Relaxed structures from a DFT study of interstitial Na at the perfect basal screw dislocation in GaN (P63mc)

They can include metastable forms and reference structures, such as a clean host or a free molecule. Learned potentials proposed many of the starting structures, and made any amorphous part.

The defect in the dipole's cell (Ga288N288Na, charge +1), relaxed in r2SCAN:
577
Lattice="16.6421 -15.5336 1.5917 16.5744 15.5336 -1.592 0 0 12.7345" pbc="T T T"
N 23.281 7.395 -0.723
Ga 10.365 8.083 -0.618
N 12.207 7.455 -0.467
Ga 21.441 8.077 -0.522
N 21.443 10.032 -0.5
Ga 12.214 10.662 -0.483
N 21.429 4.842 -0.399
Ga 12.218 5.504 -0.406
N 17.738 7.458 -0.402
Ga 15.897 8.092 -0.392
N 15.902 10.042 -0.401
Ga 17.741 10.679 -0.396
N 15.898 4.867 -0.299
Ga 17.732 5.508 -0.306
N 17.738 12.629 -0.327
Ga 15.901 13.263 -0.304
N 12.198 2.269 -0.169
N 17.686 2.271 -0.085
Ga 15.866 2.917 -0.117
Ga 21.295 2.885 -0.104
N 22.927 2.073 0.088
N 15.906 -0.319 0.161
Ga 12.234 0.325 0.192
Ga 17.733 0.322 0.153
N 3.867 2.274 0.203
Ga 29.759 2.913 0.152
N 17.756 -2.911 0.349
Ga 15.92 -2.267 0.315
N 21.362 -0.405 0.275
N 26.011 2.236 0.269
N 12.243 -2.908 0.392
N 10.424 -0.317 0.382
Ga 10.411 -2.258 0.531
Ga 21.42 -2.324 0.459
Ga 23.165 0.247 0.481
N 10.408 -5.481 0.644
Ga 7.611 2.907 0.564
N 7.615 4.855 0.616
Ga 26.055 5.495 0.592
Ga 23.303 -4.86 0.68
N 23.283 -2.905 0.674
N 27.012 -5.496 0.949
Ga 6.701 -4.842 0.929
Ga 24.203 8.077 0.85
N 6.691 -2.892 0.959
N 24.228 4.834 0.962
Ga 9.444 5.492 0.974
N 9.432 7.446 0.961
Ga 27.025 -2.302 1.079
N 20.506 7.45 1.087
Ga 13.135 8.086 1.133
N 13.141 10.036 1.115
Ga 20.508 10.676 1.107
N 28.86 -2.922 1.202
Ga 4.856 -2.267 1.171
N 27.054 -0.352 1.244
Ga 24.117 2.897 1.191
N 13.143 4.865 1.21
Ga 20.497 5.501 1.2
N 14.976 7.456 1.201
Ga 18.663 8.092 1.18
N 18.669 10.041 1.185
Ga 14.979 10.673 1.193
Ga 6.646 0.354 1.313
N 9.391 2.254 1.253
N 18.656 4.871 1.293
Ga 14.977 5.506 1.28
N 14.981 12.623 1.274
Ga 18.663 13.265 1.272
N 4.84 -0.319 1.385
N 32.542 -0.32 1.438
Ga 28.866 0.312 1.4
Ga 13.123 2.918 1.416
Ga 1.156 0.326 1.469
N 14.95 2.274 1.491
N 20.356 2.256 1.522
Ga 18.575 2.919 1.503
N 15.009 -13.265 1.698
Ga 18.691 -12.613 1.741
Ga 14.986 0.325 1.735
N 28.823 2.261 1.729
N 13.163 -0.317 1.801
N 18.642 -0.332 1.779
Ga 20.462 0.32 1.809
Ga 4.8 2.927 1.836
Ga 26.997 2.908 1.848
N 18.704 -10.664 1.904
Ga 15.028 -10.028 1.902
N 15.001 -2.907 1.921
Ga 18.672 -2.277 1.939
N 13.189 -10.675 1.953
Ga 20.54 -10.023 1.999
N 15.012 -8.08 1.985
Ga 13.179 -7.437 2.046
Ga 18.695 -7.443 2.011
N 18.689 -5.496 2.011
Ga 15.01 -4.853 1.996
Ga 13.166 -2.263 1.961
Ga 9.442 0.327 1.964
N 6.592 2.243 2.025
N 20.535 -8.076 2.104
N 13.171 -5.493 2.068
Ga 20.529 -4.872 2.098
N 20.508 -2.926 2.061
N 24.282 -0.345 2.127
N 27.008 4.851 2.131
N 9.47 -8.089 2.204
Ga 9.47 -4.845 2.247
N 9.46 -2.899 2.163
Ga 6.666 5.489 2.199
Ga 24.235 -7.453 2.314
N 24.239 -5.498 2.292
Ga 24.24 -2.286 2.282
N 7.635 -5.503 2.492
Ga 26.079 -4.874 2.533
Ga 7.639 -2.249 2.541
N 23.272 7.447 2.476
N 26.071 -2.924 2.625
N 10.387 4.856 2.606
Ga 23.26 5.506 2.559
Ga 10.367 8.08 2.568
N 12.208 7.454 2.718
Ga 21.429 8.093 2.663
N 21.439 10.042 2.685
Ga 12.213 10.665 2.701
N 3.926 -2.906 2.76
Ga 29.788 -2.279 2.817
N 7.684 -0.308 2.756
Ga 26.05 0.301 2.814
Ga 10.373 2.913 2.844
N 21.436 4.864 2.792
Ga 12.218 5.503 2.779
N 17.74 7.46 2.783
Ga 15.898 8.092 2.792
N 15.904 10.042 2.784
Ga 17.743 10.678 2.786
N 23.157 2.216 2.899
N 15.9 4.869 2.887
Ga 17.735 5.511 2.879
N 17.741 12.628 2.857
Ga 15.904 13.262 2.88
N 2.083 -0.319 3.036
N 29.801 -0.327 2.969
Ga 3.907 0.34 3.025
Ga 31.627 0.319 3.048
N 12.197 2.269 3.018
Ga 21.362 2.904 3.016
N 17.678 2.273 3.116
Ga 15.861 2.919 3.076
N 17.769 -13.262 3.307
Ga 15.944 -12.618 3.302
N 15.905 -0.319 3.348
Ga 17.73 0.325 3.341
Ga 29.781 2.917 3.316
N 21.434 -0.328 3.448
Ga 12.233 0.325 3.377
N 3.868 2.273 3.386
N 15.948 -10.67 3.477
Ga 17.784 -10.025 3.501
N 17.755 -2.907 3.538
Ga 15.919 -2.266 3.5
N 26.024 2.26 3.45
N 21.467 -10.657 3.592
Ga 12.267 -10.025 3.567
N 12.244 -8.077 3.64
N 17.773 -8.077 3.595
Ga 15.937 -7.439 3.577
N 15.93 -5.492 3.589
Ga 17.769 -4.855 3.595
N 12.242 -2.91 3.576
Ga 21.449 -2.279 3.64
N 10.423 -0.316 3.565
Ga 23.245 0.332 3.575
Ga 21.466 -7.447 3.712
N 21.467 -5.496 3.703
Ga 12.246 -4.853 3.664
Ga 10.41 -2.257 3.713
Ga 7.61 2.907 3.748
Ga 10.408 -7.434 3.78
N 10.405 -5.489 3.822
N 7.615 4.855 3.8
Ga 26.08 5.523 3.762
N 23.304 -8.092 3.884
Ga 23.304 -4.859 3.865
N 23.29 -2.904 3.859
Ga 24.212 8.107 4.036
N 27.015 -5.501 4.136
Ga 6.701 -4.845 4.106
N 6.692 -2.893 4.141
N 24.248 4.88 4.147
N 9.432 7.445 4.146
Ga 27.026 -2.283 4.244
Ga 24.275 2.945 4.151
Ga 9.444 5.492 4.158
N 20.505 7.458 4.275
Ga 13.135 8.089 4.317
N 13.14 10.039 4.299
Ga 20.505 10.684 4.292
N 28.859 -2.918 4.383
Ga 4.856 -2.269 4.352
N 27.054 -0.328 4.376
N 9.39 2.255 4.438
N 13.144 4.865 4.395
Ga 20.496 5.51 4.382
N 14.975 7.458 4.385
Ga 18.661 8.096 4.366
N 18.668 10.045 4.371
Ga 14.979 10.674 4.377
Ga 6.645 0.355 4.496
N 18.665 4.87 4.477
Ga 14.978 5.507 4.464
N 14.98 12.624 4.457
Ga 18.662 13.268 4.456
N 4.839 -0.32 4.569
N 32.548 -0.321 4.624
Ga 28.875 0.309 4.567
Ga 13.122 2.919 4.603
Ga 1.16 0.326 4.653
N 14.949 2.275 4.681
N 20.451 2.277 4.661
Ga 18.627 2.917 4.667
N 15.026 -13.266 4.876
Ga 18.692 -12.612 4.921
Ga 14.985 0.327 4.92
N 28.872 2.26 4.897
N 13.163 -0.316 4.985
N 18.674 -0.317 4.954
Ga 20.498 0.336 4.988
Ga 4.798 2.928 5.019
Ga 27.083 2.931 4.983
N 13.197 -10.671 5.128
N 18.705 -10.663 5.086
Ga 15.033 -10.025 5.08
N 15 -2.905 5.105
Ga 13.165 -2.262 5.143
Ga 18.683 -2.267 5.118
Ga 9.442 0.328 5.148
Ga 20.54 -10.022 5.182
N 15.014 -8.077 5.167
Ga 13.179 -7.433 5.222
Ga 18.699 -7.438 5.194
N 13.171 -5.49 5.249
N 18.696 -5.489 5.194
Ga 15.01 -4.851 5.178
N 20.523 -2.902 5.233
N 6.59 2.244 5.209
N 20.535 -8.075 5.287
Ga 20.536 -4.855 5.276
N 9.463 -2.894 5.345
N 24.298 -0.313 5.282
N 27.031 4.869 5.301
N 9.475 -8.07 5.389
Ga 9.475 -4.838 5.425
Ga 6.665 5.491 5.382
Ga 24.237 -7.45 5.498
N 24.244 -5.494 5.475
Ga 24.246 -2.266 5.452
N 7.638 -5.482 5.678
Ga 26.081 -4.862 5.713
Ga 7.64 -2.247 5.722
Ga 23.256 5.539 5.717
N 23.276 7.469 5.658
N 26.075 -2.906 5.8
N 10.387 4.857 5.79
Ga 10.366 8.085 5.751
Ga 21.425 8.106 5.848
N 3.925 -2.901 5.945
N 7.685 -0.307 5.938
N 12.207 7.456 5.902
N 21.439 10.052 5.87
Ga 12.212 10.669 5.884
Ga 29.787 -2.278 5.999
Ga 26.083 0.291 5.953
N 23.168 2.204 5.956
Ga 10.373 2.914 6.029
N 21.448 4.884 5.981
Ga 12.217 5.506 5.962
N 17.738 7.459 5.965
Ga 15.897 8.094 5.976
N 15.902 10.043 5.969
Ga 17.74 10.682 5.97
N 17.737 12.631 6.041
N 29.797 -0.326 6.149
N 15.903 4.868 6.069
Ga 17.735 5.509 6.06
Ga 15.899 13.264 6.065
N 2.082 -0.317 6.223
Ga 3.906 0.341 6.208
Ga 31.628 0.318 6.23
N 12.195 2.27 6.202
Ga 21.391 2.932 6.203
N 17.714 2.276 6.282
Ga 15.883 2.918 6.252
N 17.775 -13.262 6.49
Ga 15.954 -12.617 6.483
N 15.917 -0.314 6.527
Ga 17.744 0.328 6.517
Ga 29.806 2.92 6.497
N 21.452 -0.312 6.631
Ga 12.233 0.327 6.561
N 3.866 2.275 6.57
N 26.143 2.26 6.566
N 15.951 -10.668 6.658
Ga 12.291 -10.012 6.743
Ga 17.787 -10.023 6.682
N 17.761 -2.902 6.715
Ga 15.923 -2.263 6.681
N 10.423 -0.313 6.749
Ga 23.266 0.34 6.746
N 21.467 -10.656 6.775
N 12.253 -8.068 6.823
N 17.775 -8.075 6.776
Ga 15.94 -7.436 6.758
N 15.933 -5.489 6.771
Ga 17.772 -4.851 6.776
Ga 12.251 -4.846 6.846
N 12.243 -2.905 6.76
Ga 21.456 -2.271 6.822
Ga 21.467 -7.444 6.893
N 21.47 -5.492 6.88
Ga 10.412 -2.253 6.896
Ga 7.61 2.908 6.931
Ga 24.458 3.045 6.91
Ga 26.132 5.566 6.935
Ga 10.421 -7.415 6.956
N 10.41 -5.476 7.003
Ga 23.306 -4.852 7.044
N 23.297 -2.893 7.032
N 7.614 4.857 6.983
N 23.304 -8.089 7.067
Ga 24.218 8.136 7.213
N 27.013 -5.494 7.318
Ga 6.7 -4.829 7.29
N 6.691 -2.882 7.324
N 24.281 4.9 7.308
Ga 9.443 5.495 7.341
N 9.431 7.449 7.328
Ga 27.023 -2.275 7.426
Ga 4.854 -2.263 7.536
N 20.5 7.465 7.456
Ga 13.134 8.091 7.5
Ga 18.655 8.099 7.548
N 13.137 10.042 7.483
Ga 20.502 10.693 7.475
N 28.855 -2.912 7.567
N 27.044 -0.315 7.555
N 9.389 2.255 7.622
N 13.145 4.866 7.577
Ga 14.979 5.507 7.646
Ga 20.487 5.517 7.569
N 14.975 7.458 7.568
N 18.666 10.048 7.554
Ga 14.977 10.676 7.561
N 14.974 12.627 7.642
Ga 18.659 13.271 7.641
Ga 28.874 0.307 7.749
Ga 6.645 0.356 7.68
N 18.663 4.871 7.659
N 4.839 -0.315 7.753
N 32.541 -0.319 7.812
Ga 1.156 0.328 7.839
N 20.475 2.284 7.842
Ga 13.128 2.919 7.782
Ga 18.641 2.918 7.849
N 14.958 2.275 7.854
N 15.042 -13.266 8.059
Ga 18.69 -12.612 8.107
N 18.676 -0.316 8.132
Ga 14.991 0.328 8.1
N 28.903 2.257 8.075
N 13.167 -0.314 8.166
Ga 20.497 0.338 8.169
Ga 4.798 2.928 8.204
Ga 27.137 2.936 8.167
N 13.206 -10.667 8.31
N 18.703 -10.662 8.27
Ga 15.042 -10.022 8.264
N 15.018 -8.075 8.349
N 15.004 -2.903 8.286
Ga 13.168 -2.259 8.326
Ga 18.685 -2.268 8.299
Ga 9.442 0.329 8.333
Ga 20.54 -10.021 8.365
Ga 13.186 -7.427 8.406
Ga 18.697 -7.44 8.377
N 13.174 -5.485 8.433
N 18.694 -5.491 8.376
Ga 15.013 -4.849 8.361
N 20.521 -2.912 8.403
N 6.59 2.245 8.393
N 20.535 -8.074 8.468
Ga 20.534 -4.862 8.454
N 9.464 -2.886 8.528
N 24.279 -0.306 8.457
N 27.043 4.878 8.477
N 9.484 -8.044 8.569
Ga 9.481 -4.826 8.608
Ga 24.242 -2.269 8.632
Ga 6.665 5.49 8.565
Ga 24.236 -7.447 8.681
N 24.242 -5.488 8.657
N 23.264 7.518 8.819
N 7.643 -5.463 8.859
Ga 26.079 -4.857 8.896
Ga 7.639 -2.244 8.908
Ga 23.208 5.62 8.894
Ga 10.365 8.087 8.934
N 26.071 -2.898 8.981
N 10.388 4.857 8.972
Ga 21.409 8.126 9.03
N 3.923 -2.894 9.128
N 7.684 -0.305 9.124
Ga 26.058 0.309 9.128
Ga 12.218 5.505 9.144
N 12.206 7.457 9.084
N 17.738 7.46 9.149
N 21.433 10.064 9.052
Ga 12.208 10.673 9.068
Ga 29.78 -2.274 9.187
Ga 10.374 2.914 9.21
N 21.438 4.881 9.157
Ga 17.735 5.509 9.245
Ga 15.897 8.094 9.159
N 15.902 10.044 9.151
Ga 17.74 10.682 9.155
N 17.737 12.632 9.225
Ga 15.899 13.265 9.249
N 29.783 -0.321 9.34
N 15.902 4.868 9.252
N 2.08 -0.315 9.407
Ga 3.905 0.341 9.393
Ga 31.616 0.319 9.419
N 12.198 2.27 9.382
Ga 15.881 2.917 9.43
Ga 21.366 2.919 9.439
N 23.089 2.156 9.459
N 17.709 2.274 9.455
Ga 24.483 3.307 9.504
N 17.771 -13.261 9.677
Ga 15.948 -12.618 9.676
N 15.916 -0.315 9.709
Ga 12.235 0.326 9.743
Ga 17.744 0.325 9.7
N 26.103 2.299 9.694
Ga 29.783 2.92 9.706
N 15.948 -10.669 9.847
N 21.399 -0.356 9.813
N 3.866 2.275 9.755
Ga 12.306 -10.006 9.929
Ga 17.785 -10.025 9.868
Ga 15.939 -7.437 9.944
N 12.246 -2.902 9.943
N 17.76 -2.906 9.894
Ga 15.924 -2.264 9.864
N 10.424 -0.314 9.934
Ga 23.196 0.272 9.914
N 21.466 -10.656 9.959
N 12.257 -8.064 10.005
N 17.774 -8.078 9.959
N 15.931 -5.49 9.955
Ga 17.77 -4.855 9.959
Ga 12.255 -4.842 10.032
Ga 21.436 -2.301 10.008
Ga 10.429 -7.4 10.146
Ga 21.467 -7.447 10.076
N 21.469 -5.495 10.062
Ga 10.413 -2.254 10.082
Ga 7.611 2.907 10.114
Ga 26.133 5.59 10.124
N 23.304 -8.089 10.25
N 10.412 -5.466 10.187
Ga 23.305 -4.851 10.229
N 23.292 -2.889 10.217
N 7.614 4.856 10.167
N 24.284 4.959 10.379
Ga 24.211 8.101 10.417
N 27.01 -5.492 10.501
Ga 6.702 -4.834 10.48
N 6.692 -2.885 10.51
Ga 9.443 5.494 10.524
N 9.431 7.447 10.511
Ga 27.01 -2.266 10.612
N 20.502 7.459 10.637
Ga 4.855 -2.266 10.722
N 27.013 -0.298 10.747
Ga 13.134 8.089 10.682
Ga 18.659 8.096 10.734
N 13.138 10.039 10.663
N 18.667 10.045 10.738
Ga 14.977 10.676 10.744
Ga 20.504 10.685 10.667
N 28.845 -2.907 10.752
N 9.39 2.255 10.804
N 13.144 4.865 10.76
N 18.659 4.869 10.843
Ga 14.978 5.506 10.829
Ga 20.491 5.51 10.759
N 14.975 7.457 10.751
N 14.974 12.627 10.824
Ga 18.661 13.268 10.824
N 4.839 -0.318 10.937
Ga 28.847 0.32 10.938
Ga 6.645 0.355 10.864
N 32.538 -0.319 10.994
Ga 1.154 0.327 11.023
N 14.955 2.274 11.034
N 20.411 2.254 11.038
Ga 13.126 2.918 10.964
Ga 18.607 2.914 11.04
N 15.025 -13.265 11.253
Ga 18.689 -12.612 11.293
N 18.655 -0.328 11.321
Ga 14.99 0.326 11.282
N 28.821 2.271 11.271
N 13.166 -0.315 11.35
Ga 20.482 0.313 11.37
Na 24.457 1.978 11.425
Ga 4.799 2.927 11.387
Ga 27.021 2.943 11.435
N 13.197 -10.668 11.505
N 18.703 -10.663 11.455
Ga 15.036 -10.024 11.454
Ga 20.539 -10.022 11.55
N 15.015 -8.077 11.535
Ga 15.012 -4.851 11.546
N 15.004 -2.905 11.469
Ga 13.168 -2.26 11.511
Ga 18.676 -2.276 11.485
Ga 9.443 0.328 11.516
Ga 13.183 -7.43 11.597
Ga 18.694 -7.445 11.561
N 13.172 -5.488 11.619
N 18.688 -5.499 11.56
Ga 20.528 -4.879 11.638
N 20.507 -2.937 11.588
N 6.591 2.244 11.576
N 20.535 -8.074 11.652
N 9.492 -8.028 11.749
N 9.462 -2.896 11.713
N 24.26 -0.31 11.701
N 27.006 4.874 11.678
Ga 6.666 5.489 11.748
N 24.24 -5.492 11.841
Ga 9.476 -4.84 11.799
Ga 24.229 -2.262 11.834
Ga 24.236 -7.449 11.864
N 7.637 -5.486 12.048
Ga 26.077 -4.856 12.081
Ga 7.64 -2.247 12.093
Ga 23.271 5.42 12.093
N 26.069 -2.897 12.171
N 10.388 4.856 12.156
N 3.924 -2.9 12.315
N 7.684 -0.307 12.307
Ga 29.778 -2.273 12.368
Ga 26.098 0.237 12.419
Ga 10.375 2.913 12.394
N 29.777 -0.318 12.518
N 2.081 -0.317 12.588
Ga 3.906 0.34 12.576
Ga 31.613 0.319 12.6
N 17.767 -13.261 12.862
Ga 15.943 -12.619 12.862
N 15.946 -10.67 13.032
N 21.467 -10.657 13.143
Ga 12.28 -10.018 13.124
Ga 17.783 -10.027 13.054
N 17.772 -8.08 13.146
Ga 15.937 -7.44 13.13
N 15.929 -5.493 13.14
Ga 17.769 -4.859 13.144
N 12.249 -8.074 13.192
Ga 12.25 -4.849 13.218
Ga 10.417 -7.421 13.348
Ga 21.465 -7.448 13.262
N 21.464 -5.497 13.251
N 23.303 -8.091 13.433
